Simulation summary

Compound & Space group & System & Method & Remark & Result & lab value \\
\hline
Hf3ZrNi4Ga2Bi2 & C2, No. 5 & - & PBEsol & - & volume 18.0 Å³/atom & - \\
Sc4ZrPd5 & P4/mmm, No. 123 & - & HSE12 & - & density of states within about 0.4 eV of the Fermi level 0.521 states/eV per atom & - \\
InGaAl2P4 & I-42m, No. 121 & (100) surface plane, 5.6 Å thick & HSE06 & - & mean distance to the nearest neighbour 2.376 Å; distance between the film's outermost nuclei 5.182 Å; shortest distance between two atoms 2.243 Å & - \\
Ag2InBS4 & I-4 & (100) surface, 11.1 Å film & HISS & - & ionization potential 5.97 eV & - \\
NbTi2C3 & P-3m1, No. 164 & neutral H_i, 24-atom cell, chemical potentials of the pure elements & PET-OMAD-S (machine-learned potential) & - & formation energy 0.76 eV & - \\
AuInSn & F-43m & - & SG4 & doubtful & density of states within about 0.4 eV of the Fermi level 0.335 states/eV per atom & - \\
TiAg2 & P6/mmm, No. 191 & (10-11) surface plane, 11.1 Å thick & HSE06 & - & density of states within about 0.2 eV of the Fermi level 0.609 states/eV per atom & - \\
CaAl2B2O7 & R32, No. 155 & Ga_Al, substituted fraction x = 1/8 & LDA & - & theoretical widest gap near the Fermi level 4.539 eV; theoretical gap between filled and empty levels 4.539 eV & - \\
Sr2NiZn2P3 & P6_3/mmc, No. 194 & Au_Zn, substituted fraction x = 1/12 & PBEsol & - & substitution energy 0.89 eV & - \\
AgNbO3 & P2_1/c, No. 14 & - & optB86b-vdW & - & theoretical band gap 1.72 eV & AgNbO3 (perovskite): band gap 2.8 eV \\
YAlO3 & Pnma & W substituting for Al, 1 in 8 & HSE06 & doubtful: differences from other cells or methods may come from unequal k-meshes, smearings or other settings & largest spin moment on one atom 1.549 μB & - \\
In2Al2PSb3 & Cmm2, No. 35 & - & rSCAN & - & formation energy -0.29 eV/atom & - \\